| Compound | Space group | Method | Result |
|---|---|---|---|
| Pb3LaTe4 | Pm-3m | rev-vdW-DF2 | highest zone-centre vibration of the computed cell 114.1 cm⁻¹ |
| B2 rhodium aluminide | - | PBEsol | highest zone-centre vibration of the computed cell 341.8 cm⁻¹; Poisson's ratio (Hill average) 0.284; longitudinal speed of sound in a polycrystal 6.585 km/s; transverse speed of sound in a polycrystal 3.617 km/s; elastic Debye temperature 508.9 K |